{"formula": "orthorhombic Mo₄NbTa", "sg": "No. 65", "xc": "r2SCAN", "elastic constant C44 [GPa]": 92.9, "elastic constant C55 [GPa]": 148, "elastic constant C66 [GPa]": 93.7}
{"formula": "triclinic NH₄FeBr₃", "sg": "No. 1", "xc": "r2SCAN+U+rVV10", "elastic constant C11 [GPa]": 38.5, "elastic constant C12 [GPa]": 11.7, "elastic constant C13 [GPa]": 9.2, "elastic constant C22 [GPa]": 29.2, "elastic constant C23 [GPa]": 12.7, "elastic constant C33 [GPa]": 30.6}